Computed values

InGaZnO₄ in the amorphous phase, O atom (bonded to 2 Ga and 1 Zn at 1.83 to 1.99 Å), defect-free quenched configuration #5
functional: r2SCAN meta-GGA
remark: such values missed their lab check; a learned potential made the glass; the sign means little, as η is near 1
quadrupole coupling C_Q of ¹⁷O: -5.67 MHz
field-gradient asymmetry η: 0.97